Computed values

orthorhombic Ca2HfO4 [#55]; r²SCAN; electronic part of the relative permittivity at the r²SCAN level 3.75
cubic ordered Hg0.75Zn0.25S [#215]; r2SCAN+rVV10; bulk modulus B_0 66 GPa
LaCr8Ti7F48 [R-3]; r2SCAN+U (remark: the magnetic order is undecided); largest atomic magnetic moment 2.43 Bohr magnetons; μ_0M_s 0.44 T
hexagonal BeSiZr [#194]; r²SCAN; shear modulus 123 GPa; Young's modulus 288 GPa
HfCuGe [Pnma]; r²SCAN; V/N 15.7 Å3/atom
cubic magnesium peroxide [#205]; r²SCAN; net spin moment 0.00 μB per atom
rock-salt hafnium monocarbide [#225], (100) face; r²SCAN; E_surf 1.86 J/m2 [lab value: HfC (phase not stated): mean surface energy = 2.13 J/m² (1723 K, multiphase equilibrium)]
triclinic Bi24PdS48Sb7 [#1]; r2SCAN+rVV10; bulk modulus B_0 31 GPa
monoclinic NbO5W [#15]; r2SCAN+U; V/N 12.2 Å3/atom
monoclinic Al16CoGa8In7O48 [#5]; r2SCANh; ΔE_f -2.52 eV/atom
monoclinic Cu2GaS3 [#9]; r²SCAN; bulk modulus B_0 86 GPa
hexagonal MoPd3Pt3 [#176]; r²SCAN; shear modulus 78 GPa; Young's modulus 212 GPa
monoclinic ordered ZnTe0.5S0.5 [#8]; HSE; calculated bandgap energy 2.11 eV [lab value: ZnTe0.5S0.5 (alloy): band gap = 2.36 eV]
cubic IrMo3 [#223], (111) face; r²SCAN; E_surf 3.05 J/m2
LiCu2Zn2 [I4/mmm]; r²SCAN; theoretical density 6.86 g/cc; decomposition energy (negative if stable) 39 meV per atom; E_coh per atom 2.57 eV/atom; DOS at the Fermi level 0.25 per eV per atom
monoclinic BaCu2Se3 [#11]; r2SCAN+rVV10; V/N 23.1 Å3/atom
rhombohedral Cu6GaPd12 [#148]; r²SCAN; theoretical density 10.89 g/cc; decomposition energy (negative if stable) 33 meV per atom; E_coh per atom 4.13 eV/atom; DOS at the Fermi level 0.65 per eV per atom
hexagonal CsMo3Te3 [#176], (21-30) face; r2SCAN+rVV10; E_surf 0.32 J/m2
tetragonal Al4Gd2MnSi2 [#139]; r²SCAN (remark: the magnetic order is undecided); net spin moment 1.40 μB per atom
monoclinic CdO5Se2 [#15]; r2SCAN+rVV10; bulk modulus B_0 44 GPa
orthorhombic Ge2Re [#62], (102) face; r²SCAN; E_surf 1.20 J/m2
ZrNiIr [P63/mmc]; r²SCAN; elongation of the Wulff polyhedron 1.1; flatness of the Wulff polyhedron 1; proportion of the equilibrium particle surface occupied by the dominant facet type 23 %; weighted surface energy of the Wulff shape 2.247 J/m2; E_form (5 nm NP) -0.452 eV/atom; ECS sphericity 0.98
hexagonal CuFe3Hf2 [#194]; r²SCAN; largest atomic magnetic moment 2.37 Bohr magnetons; μ_0M_s 0.00 T; absolute spin polarisation at the Fermi level 0.00 %; energetic preference for ferromagnetism over the lowest-lying alternative ordering -33 meV per magnetic atom
orthorhombic InLa3O6 [#36]; r2SCANh; calculated E_g^dir 4.24 eV; calculated band-gap energy (incl. SOC) 4.10 eV; theoretical density 6.36 g/cc; decomposition energy (negative if stable) 30 meV per atom
trigonal ordered Mg0.8Cd0.2Te [#156], silicon at an interstitial site (Si_i); r2SCAN+rVV10 (remark: with the framework broken); binding energy E_b of one inserted Si atom -3.00 eV
α'-Sr2SiO4 [Pnma]; r²SCAN; theoretical density 4.56 g/cc; decomposition energy (negative if stable) 6 meV per atom; E_coh per atom 6.09 eV/atom [lab value: density = 4.5 g/cm³ (orthorhombic, 298 K)]
half-Heusler titanium nickel tin [#216]; HSE; calculated bandgap energy 0.60 eV
MgNb2Ru3 [P4/mmm], (001) surface; r²SCAN; adsorption energy E_ads of O at the r2SCAN level -1.359 eV
alpha-Bi2O5Se; HSE; calculated bandgap energy 4.13 eV
cubic As3Ti4 [#220]; GGA-PBEsol; ΔE_f -0.97 eV/atom
ZnSb2O4 [P42/mbc]; HSE; calculated bandgap energy 3.55 eV
Fe8RuSe15 [R3]; r²SCAN; V/N 16.0 Å3/atom